Simulation summary

| Compound | Symmetry | System | Method | Remark | Result | lab value |
|---|---|---|---|---|---|---|
| chromium thiobromide | - | sheet | GGA-PBEsol | - | calculated band gap 0.43 eV | - |
| rhombohedral lanthanum aluminium oxide | R-3, rhombohedral | at a pressure of 4.5 GPa | GGA-PBEsol | - | lattice constant a 5.257 Å; lattice constant c 14.97 Å; density 5.945 g/cm³; mean distance to the nearest neighbour 1.982 Å; mean distance from the La site to its 3 nearest neighbours 2.274 Å | LaAlO3 (pseudocubic perovskite, R-3c) at ambient pressure: density 6.51 g/cm³ (single crystal, 298 K) |
| trigonal lutetium scandium oxide | P3m1, trigonal | - | LAK | without LO-TO splitting | top optical phonon 561 cm⁻¹ | - |
| CuPt-ordered GaP0.5As0.5 | R3m, rhombohedral | biaxially strained by +0.75% in the (0001) plane | GFN1-xTB (tight binding) | without LO-TO splitting | top optical phonon 302 cm⁻¹ | - |
| triclinic arsenious sulfide | P-1, triclinic | -1.5% uniaxial strain parallel to [100] | HSE06@PBE | - | calculated smallest direct gap 2.675 eV | unstrained As2S3 (phase not stated): smallest direct gap 2.9 eV (single crystal, optical absorption and reflectivity) |
| CsCl-type NiGa | - | - | LDA | - | density of states within about 0.2 eV of the Fermi level 0.415 states/eV per atom; mean Fermi velocity 7.442 10⁵ m/s | - |
| orthorhombic ordered Zr0.5Ti4.5Ge3 | Amm2, orthorhombic | biaxially strained by +0.8% in the (010) plane | GGA-PBEsol | - | density of states within about 0.4 eV of the Fermi level 0.737 states/eV per atom; energy relative to the unstrained cell 1.180 meV/atom; mean in-plane stress, positive in tension 2.078 GPa | - |
| rhombohedral InGaPAs | R3m, rhombohedral | biaxially strained by +1% in the (0001) plane | GGA-PBEsol | doubtful: the gap is so narrow that the bands may be crossed or inverted | calculated band gap 0.11 eV | - |
| hexagonal zinc monosulfide | - | +2.25% uniaxial strain parallel to [0001] | GGA-PBEsol | - | lattice constant a 3.763 Å; lattice constant c 6.351 Å; density 4.154 g/cm³; mean distance to the nearest neighbour 2.326 Å; shortest distance from Zn to its first shell of neighbours 2.326 Å; longest distance from Zn to its first shell of neighbours 2.346 Å | unstrained ZnS (wurtzite 2H, P63mc): density 4.09 g/cm³ (X-ray density); unstrained ZnS (wurtzite, P63mc): a = 3.82, c = 6.25 Å |
| orthorhombic Zn3S2Se | Imm2, orthorhombic | - | LDA+U | - | calculated band gap 1.66 eV | - |
| tetragonal Hf2GeSiO8 | I-4, tetragonal | - | LDA | - | hole mass (harmonic mean over directions) 1.484 m_e | - |
| hexagonal MoPtS4 | P-6m2, hexagonal | - | r²SCAN | doubtful: it includes the strain energy of another functional's geometry | energy of formation -0.35 eV per atom | - |
| orthorhombic TaNb2N3 | Pmn21, orthorhombic | biaxially strained by -0.8% in the (001) plane | r²SCAN | - | volume 10.7 Å³ per atom | - |
| orthorhombic Ti2TaAl3 | Pmmm, orthorhombic | biaxially strained by +1% in the (100) plane | GGA-PBE | - | volume 16.7 Å³ per atom | - |
| hexagonal AgHgN | P-6m2, hexagonal | - | r2SCAN+D3(BJ) | - | density of states within about 0.2 eV of the Fermi level 0.097 states/eV per atom | - |
| rhombohedral sodium bismuth disulfide | R-3m, rhombohedral | - | revPBE | - | volume 25.6 Å³ per atom | - |